Simulation summary

Formula  Case  Method  Remark  Orders of magnitude by which uptake on Cu(111) is faster than on HfO2 at 250 °C
clean copper (111) versus OH-terminated amorphous HfO2 (6.7 OH/nm²)  initial uptake of MoO2Cl2 after the inhibitor acetylacetone (enol) (100 Pa; a full layer wherever it stays), P_prec = 10 Pa  transition-state theory on r²SCAN+rVV10 (no better than guessing on published processes)  this method missed its lab check on sticking probabilities; first steps on ideal surfaces, not a film's selectivity; one patch of a glass that a learned potential made; this approach missed its lab check on selectivity; uptake on Cu(111) is rough; uptake on HfO2 is rough  6.8